{"formula": "LiBa4Pu3O12", "sg": "#12", "xc": "r2SCAN+U", "closest Pu–O contact distance [angstrom]": 2.01, "closest Li–O contact distance [angstrom]": 2.35, "closest Ba–O contact distance [angstrom]": 2.69}
{"formula": "Cs2ThI6", "sg": "#225", "xc": "r2SCAN+rVV10", "closest Th–I contact distance [angstrom]": 3.06, "closest Cs–I contact distance [angstrom]": 4.22}
{"formula": "Na6O(PO4)I", "sg": "#216", "xc": "r2SCAN meta-GGA", "closest P–O contact distance [angstrom]": 1.56, "closest Na–O contact distance [angstrom]": 2.23, "closest Na–I contact distance [angstrom]": 3.35}
{"formula": "Mg3Pt3In", "sg": "#166", "xc": "r2SCAN meta-GGA", "closest Mg–Pt contact distance [angstrom]": 2.74, "closest Pt–In contact distance [angstrom]": 2.74}
{"formula": "MgPd2CuGa2", "sg": "P-3m1", "xc": "r2SCAN meta-GGA", "closest Pd–Ga contact distance [angstrom]": 2.57, "closest Mg–Cu contact distance [angstrom]": 2.68}
{"formula": "MgAu6Ga", "sg": "P4/mmm", "xc": "r2SCAN meta-GGA", "nearest-neighbour spacing d(Au–Au) [angstrom]": 2.88, "closest Au–Ga contact distance [angstrom]": 2.88, "closest Mg–Au contact distance [angstrom]": 2.88}
{"formula": "Sc4FePt", "sg": "C2/c", "xc": "r2SCAN meta-GGA", "closest Sc–Fe contact distance [angstrom]": 2.63, "closest Sc–Pt contact distance [angstrom]": 2.77}
{"formula": "Mg2Pd3Ga2", "sg": "#12", "xc": "r2SCAN meta-GGA", "closest Pd–Ga contact distance [angstrom]": 2.49, "closest Mg–Pd contact distance [angstrom]": 2.65}
{"formula": "La2MnScS6", "sg": "P21/c", "xc": "r2SCAN meta-GGA", "closest Mn–S contact distance [angstrom]": 2.35, "closest Sc–S contact distance [angstrom]": 2.50, "closest La–S contact distance [angstrom]": 2.90}
{"formula": "EuCuScSe2S", "sg": "Cmcm", "xc": "r2SCAN meta-GGA", "closest Cu–S contact distance [angstrom]": 2.32, "closest Cu–Se contact distance [angstrom]": 2.42, "closest Sc–S contact distance [angstrom]": 2.64, "closest Eu–S contact distance [angstrom]": 2.95}
{"formula": "Sr2MgAg3Zn4", "sg": "P-4m2", "xc": "r2SCAN meta-GGA", "closest Ag–Zn contact distance [angstrom]": 2.64, "closest Mg–Zn contact distance [angstrom]": 2.75, "closest Sr–Ag contact distance [angstrom]": 3.34}
{"formula": "MgZrMo", "sg": "#129", "xc": "r2SCAN meta-GGA", "nearest-neighbour spacing d(Mo–Mo) [angstrom]": 2.67, "closest Zr–Mo contact distance [angstrom]": 2.92, "nearest-neighbour spacing d(Mg–Mg) [angstrom]": 3.11}
{"formula": "Cs3Sn2GeBr9", "sg": "#164", "xc": "r2SCAN+rVV10", "closest Ge–Br contact distance [angstrom]": 2.75, "closest Sn–Br contact distance [angstrom]": 2.88, "closest Cs–Br contact distance [angstrom]": 3.99}
{"formula": "La2NiAu", "sg": "#11", "xc": "r2SCAN meta-GGA", "closest La–Ni contact distance [angstrom]": 2.92, "closest Ni–Au contact distance [angstrom]": 2.97}
{"formula": "InSn2Bi", "sg": "#225", "xc": "r2SCAN+rVV10", "closest In–Sn contact distance [angstrom]": 3.30, "closest Sn–Bi contact distance [angstrom]": 3.30}
{"formula": "SrAg5Ga2", "sg": "Immm", "xc": "r2SCAN meta-GGA", "closest Ag–Ga contact distance [angstrom]": 2.59, "closest Sr–Ga contact distance [angstrom]": 3.28}
{"formula": "Sr8Zn2In", "sg": "C2/m", "xc": "r2SCAN meta-GGA", "closest Sr–Zn contact distance [angstrom]": 3.29, "closest Sr–In contact distance [angstrom]": 3.57}
{"formula": "CsAc2AgS4", "sg": "Cmcm", "xc": "r2SCAN+rVV10", "closest Ag–S contact distance [angstrom]": 2.57, "closest Ac–S contact distance [angstrom]": 2.95, "closest Cs–S contact distance [angstrom]": 3.46}
{"formula": "LaIr2Ga9", "sg": "P6/mmm", "xc": "r2SCAN meta-GGA", "closest Ir–Ga contact distance [angstrom]": 2.34, "closest La–Ga contact distance [angstrom]": 3.43}
{"formula": "VCrSi4", "sg": "#3", "xc": "r2SCAN meta-GGA", "closest Cr–Si contact distance [angstrom]": 2.44, "nearest-neighbour spacing d(Si–Si) [angstrom]": 2.45, "closest V–Si contact distance [angstrom]": 2.46}
{"formula": "K3La2CeO6", "sg": "#12", "xc": "r2SCAN+U", "closest Ce–O contact distance [angstrom]": 2.43, "closest La–O contact distance [angstrom]": 2.46, "closest K–O contact distance [angstrom]": 2.85}
{"formula": "La2Mg2Ru", "sg": "C2/c", "xc": "r2SCAN meta-GGA", "closest La–Ru contact distance [angstrom]": 2.60, "closest Mg–Ru contact distance [angstrom]": 2.85}
{"formula": "Zr3RhPdAuZn3", "sg": "#174", "xc": "r2SCAN meta-GGA", "closest Au–Zn contact distance [angstrom]": 2.63, "closest Pd–Zn contact distance [angstrom]": 2.65, "closest Rh–Zn contact distance [angstrom]": 2.68, "closest Zr–Rh contact distance [angstrom]": 2.74}
{"formula": "Ba2AgAuBi2", "sg": "#187", "xc": "r2SCAN+rVV10", "closest Ag–Bi contact distance [angstrom]": 2.84, "closest Au–Bi contact distance [angstrom]": 2.84, "closest Ba–Bi contact distance [angstrom]": 3.66}
{"formula": "BaMgAgAl2", "sg": "Imm2", "xc": "r2SCAN meta-GGA", "closest Ag–Al contact distance [angstrom]": 2.73, "nearest-neighbour spacing d(Al–Al) [angstrom]": 2.75, "closest Mg–Ag contact distance [angstrom]": 2.76, "closest Ba–Al contact distance [angstrom]": 3.55}
{"formula": "Zr3CoBi", "sg": "#11", "xc": "r2SCAN meta-GGA", "nearest-neighbour spacing d(Co–Co) [angstrom]": 2.35, "closest Zr–Co contact distance [angstrom]": 2.40, "closest Zr–Bi contact distance [angstrom]": 3.01}
{"formula": "Zn2PuBr8", "sg": "C2/m", "xc": "r2SCAN+rVV10", "closest Zn–Br contact distance [angstrom]": 2.29, "closest Pu–Br contact distance [angstrom]": 2.78}
{"formula": "V4SnC2P", "sg": "#187", "xc": "r2SCAN meta-GGA", "closest V–C contact distance [angstrom]": 2.03, "closest V–P contact distance [angstrom]": 2.40, "closest V–Sn contact distance [angstrom]": 2.88}
{"formula": "La8Ru2C", "sg": "C2/m", "xc": "r2SCAN meta-GGA", "closest La–C contact distance [angstrom]": 2.64, "closest La–Ru contact distance [angstrom]": 2.70}
{"formula": "Ag2AuSiS4", "sg": "#121", "xc": "r2SCAN meta-GGA", "closest Si–S contact distance [angstrom]": 2.13, "closest Au–S contact distance [angstrom]": 2.50, "closest Ag–S contact distance [angstrom]": 2.53}
{"formula": "Ce2MgCu2", "sg": "#127", "xc": "r2SCAN meta-GGA", "nearest-neighbour spacing d(Cu–Cu) [angstrom]": 2.66, "closest Ce–Cu contact distance [angstrom]": 2.99, "closest Mg–Cu contact distance [angstrom]": 3.15}
{"formula": "ScHf2Rh2", "sg": "#63", "xc": "r2SCAN meta-GGA", "closest Hf–Rh contact distance [angstrom]": 2.73, "closest Sc–Rh contact distance [angstrom]": 2.84}